Simulation summary

According to DFT-r2SCAN, Fe2NiGaN [P4/mmm] has a σ_abs/V for a small spherical nanoparticle in water at λ = 400–700 nm of 12 μm²/μm³ and a σ_abs/V for a small spherical nanoparticle in water at λ = 700–1350 nm of 4.0 μm²/μm³.

According to DFT-r2SCAN, HfZr2Ge2 [P4/mbm] has a CIE 1976 lightness of 74, a CIELAB a* of -2, a colour coordinate b* of 4 and a C*ab of 5.

According to DFT-r2SCAN, V5Au [Cmmm] has a free-carrier plasma frequency of 3.13 eV, an RMS Fermi velocity of 2.64 ×10⁵ m/s, a resistivity–mean free path product (ρλ) of 14.1 ×10⁻¹⁶ Ω m², a minimum plasma energy ħω_p of 2.80 eV, a largest principal plasma frequency of 3.52 eV and a resistivity × MFP along the best axis of 10.8 ×10⁻¹⁶ Ω m².

At the DFT-r2SCAN level, NbW2 [Fmmm] shows a Fermi-level density of states of 0.43 per eV per atom.

At the DFT-r2SCAN level, HfRuSb [F-43m] shows a K0 of 154 GPa.

At the r2SCAN+rVV10 level, Cu2GeTe3 (copper germanium telluride) [Imm2] (remark: metallic, and in good metals electrons carry most of the heat) shows a κe at 300 K (Wiedemann–Franz, PBEsol+SOC) of 9.8 W/mK, a bulk/shear modulus ratio of 2.31, a vl of 3.89 km s⁻¹, a shear wave velocity of 2.04 km s⁻¹, a Debye sound velocity vD of 2.28 km s⁻¹, a Debye characteristic temperature of 228 K and a theoretical minimum κL of 0.50 W/mK.

At the DFT-r2SCAN level, Sc2Se3 [Fddd] shows an electron band mass of 0.48 m_e.

At the DFT-r2SCAN level, cristobalite-type boron phosphate shows a bulk/shear modulus ratio of 0.98, a vl of 7.40 km s⁻¹, a shear wave velocity of 4.87 km s⁻¹, a Debye sound velocity vD of 5.33 km s⁻¹, a Debye characteristic temperature of 725 K and a theoretical minimum κL of 2.0 W/mK.

According to DFT-r2SCAN, RbPtNp2S4 [Cmcm] has a spontaneous magnetization of 0.42 T and a P(EF) of 54 %.

According to DFT-r2SCAN, La5Sn [C2/m] has a hyperbolic window width of 0.00 eV and an average interband ε₂ between 800 and 2500 nm of 54.

At the DFT-r2SCAN level, Gd3SbO3 [C2/m] shows an electron band mass of 2.50 m_e.

At the r2SCAN+rVV10 level, La2TeI2 [R-3m] shows a shear modulus of elasticity of 8.8 GPa, a Young's modulus of 23.2 GPa, a ν of 0.33, a ρ of 5.68 g cm⁻³, a bulk modulus of elasticity of 22.1 GPa and an A^U of 1.5.

At the DFT-r2SCAN level, Ag2NbV2S6 [P-1] shows an energy separation to the next valence band of the same spin of 0.21 eV.

According to r2SCAN+U+rVV10, RbNiI3 [P6_3/mmc] has a modulus of the Ni atomic spin moment with SO coupling of 1.52 Bohr magnetons.

At the DFT-r2SCAN level, ordered YCuSn0.5Si0.5 [P-6m2] shows a λ_dip (reflectance) of 440 nm and a R at the reflectance dip of 31 %.

According to r2SCAN+rVV10, Cs3Ag2CaCl9 [P-3m1] has a Fermi-level density of states of 0.31 per eV per atom.

According to DFT-r2SCAN, LiPdPt6 [Fm-3m] has a σ_abs/V for a small spherical nanoparticle in water at λ = 400–700 nm of 13 μm²/μm³ and a σ_abs/V for a small spherical nanoparticle in water at λ = 700–1350 nm of 2.1 μm²/μm³.

At the r2SCAN+rVV10 level, GdSeCl [Pmmn] shows an effective mass of holes in the b direction of 0.40 m_e, an effective mass of holes in the a direction of 0.78 m_e and a mh* along c of 35 m_e.

At the DFT-HSE06 level, ordered Na0.5Li0.5BNH5 [P-1] shows a calculated E_gap of 5.56 eV.

At the r2SCAN shifted to the HSE06 gap level, Sn2ClF3 [P2_13] shows a RI (long-wavelength limit) of 1.94, an electronic contribution to the dielectric constant of 3.77, a real refractive index (589 nm) of 2.01, a reciprocal dispersive power of 19, a direct absorption onset at α = 1 μm⁻¹ of 4.57 eV and a calculated E_onset − Eg of 0.01 eV.

At the DFT-r2SCAN level, La2Co3RhAs4 [P-4m2] shows a minimum Co–As interatomic distance of 2.36 angstrom, a minimum Rh–As interatomic distance of 2.50 angstrom and a minimum La–As interatomic distance of 3.14 angstrom.

At the r2SCAN+U level, MnV4O12 [P1] shows a heat of formation of -2.15 eV atom⁻¹.

According to r2SCAN+rVV10, La4PNSe2 [P2/m] has a σ_abs/V for a small spherical nanoparticle in water at λ = 400–700 nm of 7.8 μm²/μm³ and a σ_abs/V for a small spherical nanoparticle in water at λ = 700–1350 nm of 21 μm²/μm³.

At the DFT-r2SCAN level, Pd9In2Te [P4/mmm] shows a CIE 1976 lightness of 83, a CIELAB a* of 0.00, a colour coordinate b* of 0.00 and a C*ab of 0.00.

At the DFT-r2SCAN level, NaPtF5 [C2/c] shows an average Bader charge of Na of 0.92 e, an average Bader charge of Pt of 2.07 e and an average Bader charge of F of -0.60 e.

According to DFT-r2SCAN, YbZrSi2O7 [C2] has a V/N of 12.5 Å3/atom.

At the r2SCAN+rVV10 level, Fr2LiYI6 [Fm-3m] shows a Vzz(Fr) of 0.00 ×10²¹ V/m², a Vzz(Li) of 0.00 ×10²¹ V/m², a Vzz(Y) of 0.00 ×10²¹ V/m², a Vzz(I) of 16.9 ×10²¹ V/m², an I-site field-gradient asymmetry parameter of 0.00 and an abs(CQ) for I of 282 MHz.

According to DFT-HSE06, ordered K0.5Na0.5CaBr3 [R3] has a calculated lowest direct bandgap of 5.82 eV, a calculated band gap including spin-orbit coupling of 5.67 eV and a calculated SOC-corrected minimum direct gap of 5.67 eV.

According to DFT-r2SCAN, tetragonal scheelite bismuth vanadate [I4_1/a] has a 11 component of the elastic stiffness tensor in Voigt notation of 206 GPa, a 12 component of the elastic stiffness tensor in Voigt notation of 135 GPa, a 13 component of the elastic stiffness tensor in Voigt notation of 96.2 GPa, a 33 component of the elastic stiffness tensor in Voigt notation of 176 GPa, a 44 component of the elastic stiffness tensor in Voigt notation of 42.4 GPa and a 66 component of the elastic stiffness tensor in Voigt notation of 73.1 GPa.

At the r2SCAN+U level, CaV4O8 [C2/m] shows a ΔE_hull of 90 meV atom⁻¹ and a ρ of 3.75 g cm⁻³.

At the DFT-r2SCAN level, MnPd5Cu4 [P4/mmm] shows a shear modulus of elasticity of 51.4 GPa, a Young's modulus of 140 GPa, a ν of 0.36, a ρ of 10.3 g cm⁻³, a bulk modulus of elasticity of 167 GPa and an A^U of 4.9.

At the DFT-r2SCAN level, BaV2O6 [C2/m] (remark: elastically unstable) shows a 44 component of the elastic stiffness tensor in Voigt notation of 44.4 GPa, a 55 component of the elastic stiffness tensor in Voigt notation of 37.0 GPa, a 66 component of the elastic stiffness tensor in Voigt notation of 11.3 GPa, a 15 component of the elastic stiffness tensor in Voigt notation of -16.5 GPa, a 25 component of the elastic stiffness tensor in Voigt notation of 1.8 GPa and a 35 component of the elastic stiffness tensor in Voigt notation of -20.2 GPa.